BiIn(110) surface (F-43m, no. 216)
functional: r²SCAN+rVV10
surface formation energy: 0.43 J/m2

NbO5V(010) surface (Pnma, no. 62)
functional: r²SCAN+rVV10
remark: may be polar
surface formation energy: 2.16 J/m2

Sc3WRu4 (P4/mmm), (310) surface
functional: r2SCAN
surface formation energy: 2.53 J/m2

B8Ba24IrO24P7(01-12) surface (P-3m1, no. 164)
functional: r2SCAN
surface formation energy: 0.70 J/m2